When the (100) CrRh3 surface (I4/mmm) (thickness t = 5.6 Å) is calculated with GGA-PBEsol, the E_vac − E_F is 4.85 eV.
We ran BEEF-vdW on the (010) GeSiCSn surface (Pmm2) (thickness t = 5.6 Å) and found that its density of states N(E) averaged over approximately E_F ± 0.2 eV is 0.480 states/eV per atom.
We ran GGA-PBEsol on an indium-for-niobium substitution (In_Nb) in anti-NiAs-type niobium nitride (1-in-18 replacement) and found that its energy of substitution is 4.88 eV.
When neutral antisite gallium on the scandium sublattice (Ga_Sc) (13-fold site) in Sc6NiGa2 (P-62m) (27-site supercell) is calculated with r²SCAN+rVV10 (remark: doubtful), the total magnetic moment per cell is 8.398 μB.
When an antimony-for-tellurium substitution (Sb_Te) in tin ditelluride (C2/m) (1-in-16 replacement) is calculated with DFT-LDA, the density of states N(E) averaged over approximately E_F ± 0.4 eV is 0.525 states/eV per atom.
We ran HSE06 hybrid DFT on an iron-for-nickel substitution (Fe_Ni) in HoNi4Au (F-43m) (25% Fe-doped) (remark: doubtful: the cells may be in different spin or electronic states, so their differences needn't come from the stated change) and found that its density of states N(E) averaged over approximately E_F ± 0.4 eV is 0.391 states/eV per atom, its spin polarization near the Fermi level is -25.69 %, its total magnetic moment per cell is 8.279 μB and its max. atomic spin moment m_s is 3.840 μB.
When the (100) surface of MoIr2Co (I4/mmm) (3.8 Å film) is calculated with r2SCAN meta-GGA, the surface energy is 3.12 J m⁻².
We ran MACE-MPA-0 (machine-learned potential) on a chlorine-for-bromine substitution (Cl_Br) (2-fold site) in potassium tribromide (R-3m) (1-in-24 replacement) and found that its energy of substitution is 0.18 eV.
We ran DFT-LDA on a bismuth-for-manganese substitution (Bi_Mn) in thortveitite-type manganese pyrophosphate (1-in-8 replacement) (remark: not the ground state) and found that its total magnetic moment per cell is 36 μB and its max. atomic spin moment m_s is 4.839 μB.
We ran SG4 on a slab model of the (11-20) surface of ditungsten carbide (about 10 Å thick, with molybdenum in place of the outermost tungsten) and found that its E_vac − E_F is 3.38 eV.
We ran GGA-PBEsol on the (001) surface of Pd6CuGa5 (P2/m) (12.3 Å film) and found that its E_vac − E_F is 4.78 eV.
When the (100) Mg2Zn2Al surface (P4/mbm) (thickness t = 16.5 Å) is calculated with DFT-LDA (remark: doubtful: it includes the strain energy of another functional's geometry), the surface energy is 1.12 J m⁻².
We ran HSE06 hybrid DFT on the (11-20) AcScTeO6 surface (P312) (thickness t = 10.7 Å) and found that its calculated E_gap is 4.18 eV.
We ran rev-vdW-DF2 on HfZr2S2Te4 (Cm) and found that its calculated E_gap is 0.00 eV.
We ran GGA-PBEsol on the (110) Ti3Co5Al2 surface (P4/mmm) (thickness t = 6.2 Å) and found that its surface energy is 2.09 J m⁻².
We ran r2SCAN meta-GGA on a neutral missing tungsten atom (V_W) (next to 8 Mo) in W3Mo4 (I4/mmm) (35-atom cell, W-rich growth conditions) and found that its energy of formation is 3.22 eV.